Crystal & System & Method & Remark & Result \\
\hline
β-Si3N4(10-10) with 4.5 NH2 and 4.5 NH per nm² & band of the C-H stretch of CH3 bonded to N (the lower in wavenumber of 2 such; 3 modes per cell) at the reacting site after the step N-H* + Hf(NMe2)4 → N-Hf(NMe2)3* + HNMe2, 1.3 nm² cell & PBEsol & not checked against measurements; the product may have lower forms; rough, from few k-points & absolute IR intensity A per cell (E ∥ surface, both directions summed) 340 km/mol \\
HF$_{2}$⁻-mediated Mo–O bond scission in the MoO$_{3}$ model cluster MoO$_{2}$(OH)-OMoO$_{2}$OH in water & plus 2 explicit H2O, etchant conc. 1 M, route beginning with attachment of the incoming group to the metal & LC-ωPBE-D3(BJ)/SMD//B3LYP-D4 & this method missed its lab check; includes the metal's uptake of water; the metal may hold too few waters; forms with a further bridge, which can be much lower, were left out & IM3 free energy (ΔG) measured from the separate reactants at 25 °C with a new group other than water attached to the metal before bond cleavage -31.4 kJ/mol; Gibbs free energy change at 25 °C on going from the separated reactants to transition state 4 (breaking of the Mo-O bond) -9.4 kJ/mol; Gibbs free energy change from the separated reactants to the product complex at 25 °C -30.9 kJ/mol \\
the reaction Al(C2H5)3* → Al(C2H5)2* + C2H5* on Al-terminated γ-TiAl(110) precovered with 6.6 I per nm² & 1.37 nm² cell & RPBE//rev-vdW-DF2 & the surface itself rearranges; may include a further rebuilding of the surface; only an estimate, as no saddle converged & transition-state energy referenced to the vapor-phase reactant 2.47 eV \\
amorphous gallium zinc oxide with an atomic Ga:Zn ratio of 5:1 & Zn atom (bonded to 4 O at 1.98 to 2.02 Å), melt-quench model no. 8, without defects & r²SCAN & such values missed their lab check; a learned potential made the glass & ⁶⁷Zn quadrupole coupling constant (C_Q) 16.9 MHz; quadrupole asymmetry parameter η 0.81 \\